First-principles data

TASK predicts that O vacancy with added S near the amorphous HfO2/amorphous InGa3Zn2O8 interface (z = 0.7 Å into amorphous InGa3Zn2O8, with z = 0 at interface 1) (remark: one site in one model; includes a wider rearrangement of the stack; an unsure charge correction; the same calculation in HSE06 missed its lab check) has a thermodynamic transition level ε(+6/0) relative to the valence band maximum of amorphous InGa3Zn2O8 of 1.68 eV. TASK gives Ga-site Mg near the a-Al2O3/a-InGa3Zn2O8 interface (0.3 Å from interface 1 in a-InGa3Zn2O8, coordinated by 4 O) (remark: one site in one model; the glass itself may hold the carrier; the same calculation in HSE06 missed its lab check) a thermodynamic transition level ε(0/-1) relative to the valence band maximum of amorphous InGa3Zn2O8 of 0.17 eV.